Calculated properties

* CuGaO6Sn2 (Pmm2): PBEsol enthalpy of formation -1.26 eV/atom
* Co3FeNi3Pt (P4mm): MACE-MPA-0 (machine-learned potential) enthalpy of formation -0.04 eV/atom
* MnSi2 (Fm-3m): LDA (remark: doubtful) enthalpy of formation -0.12 eV/atom
* Mo3NbSe8 (Pmm2): vdW-DF2 (remark: doubtful: it includes the strain energy of another functional's geometry) enthalpy of formation -0.48 eV/atom
* Ba2O6SbTa (P4/mmm): PBE enthalpy of formation -2.42 eV/atom
* CsAgMoS4 (F-43m): PBE (remark: doubtful: it includes the strain energy of another functional's geometry) enthalpy of formation -0.52 eV/atom
* Mo2NbTi (Fm-3m): optB88-vdW enthalpy of formation -0.10 eV/atom
* ordered Cu3Sn0.5Ge0.5 (Pmm2): PBEsol enthalpy of formation -0.02 eV/atom
* LaO4RbTi (I4mm): MACE-MPA-0 (machine-learned potential) enthalpy of formation -3.01 eV/atom
* Cd7Ge (P4/mmm): r2SCAN enthalpy of formation 0.10 eV/atom
* FeV2Zn3 (P63/mmc): PBE enthalpy of formation 0.13 eV/atom
* Cd3Cu2O8Sn3 (C2): SevenNet-0+D3(BJ) (machine-learned potential) (remark: doubtful: it relaxed to a cell whose proportions differ from the given one's by over 8%) enthalpy of formation -1.01 eV/atom
* NiSi2Zr (Pmc21): r2SCAN enthalpy of formation -0.40 eV/atom
* InB5N3P3 (P3m1): PET-OMat-S (machine-learned potential) (remark: doubtful: it includes the strain energy of another functional's geometry) enthalpy of formation 0.39 eV/atom
* ordered Mg0.25Hg0.75Te (Pm): r2SCAN enthalpy of formation -0.40 eV/atom
* ordered PdTeSe0.5S0.5 (Pm): PW91 (remark: doubtful: it includes the strain energy of another functional's geometry) enthalpy of formation -0.28 eV/atom